DFT results

LAK ΔSCF on r2SCAN geometries predicts that the O atom (of those within 4 Å) whose 1s level changes most at interstitial H (charge -1) in amorphous In-Ga-Zn oxide (In:Ga:Zn = 4:1:1) (remark: not checked against measurements; a learned potential made the glass; some sites aren't minima in HSE06; some sites include a lasting rearrangement of the glass; most sites probably have a lower form) has a dispersion (1 s.d.) of oxygen 1s core-level shifts among 28 sites of 0.43 eV. LAK ΔSCF on r2SCAN geometries predicts that the O atom (of those within 4 Å) whose 1s level changes most at an O vacancy holding one H (charge +1) in non-crystalline In-Zn oxide of metal composition In:Zn = 1:1 (remark: not checked against measurements; a learned potential made the glass; some sites aren't minima in HSE06; some sites include a lasting rearrangement of the glass) has a dispersion (1 s.d.) of oxygen 1s core-level shifts among 21 sites of 0.23 eV. r2SCAN ΔSCF predicts that a hydroxyl's O at interstitial H (charge +1) in amorphous In-Ga-Zn oxide (In:Ga:Zn = 4:2:3) (remark: a learned potential made the glass; some sites aren't minima in HSE06; some sites include a lasting rearrangement of the glass) has a dispersion (1 s.d.) of oxygen 1s core-level shifts among 24 sites of 0.35 eV. HSE06 ΔSCF on r2SCAN geometries gives the O atom (of those within 4 Å) whose 1s level changes most at an O vacancy (charge +2) in amorphous Ga$_{2}$O$_{3}$ (remark: not checked against measurements; a learned potential made the glass; some sites aren't minima in HSE06; some sites include a lasting rearrangement of the glass) a dispersion (1 s.d.) of oxygen 1s core-level shifts among 39 sites of 0.50 eV. LAK ΔSCF on r2SCAN geometries predicts that a hydroxyl's O at interstitial H (charge -1; with two electrons trapped on metals) in non-crystalline In-Ga oxide of metal composition In:Ga = 2:1 (remark: a learned potential made the glass; most sites may ionize in a larger cell; some sites aren't minima in HSE06; some sites include a lasting rearrangement of the glass; most sites are probably less stable than at charge +1) has a dispersion (1 s.d.) of oxygen 1s core-level shifts among 33 sites of 0.52 eV. HSE06 ΔSCF on r2SCAN geometries predicts that a hydroxyl's O at interstitial H (charge +1) in non-crystalline Ga-Zn oxide of metal composition Ga:Zn = 1:5 (remark: a learned potential made the glass; some sites include a lasting rearrangement of the glass) has a dispersion (1 s.d.) of oxygen 1s core-level shifts among 28 sites of 0.44 eV.